DFT results

With r2SCAN+rVV10, we obtain for the antipolar Pbca phase of ZrO2 with La substituted on 6.25% of the cation sites and 1.56% of the O sites vacant for charge compensation (epitaxially strained to the (111) plane of the polar phase at -1% biaxial strain, in its own lowest-energy orientation, single Zr30La2O63 SQS) an average Bader charge of La of 2.13 e, an average Bader charge of Zr of 2.68 e and an average Bader charge of O of -1.34 e.